DFT results

* Ge₃Sn₂SiN₈ in Pm, monoclinic: PBEsol+D3 mixing enthalpy with respect to Pm Ge₃Si₃N₈ and Pm Ge₃Sn₃N₈ 17.43 meV atom⁻¹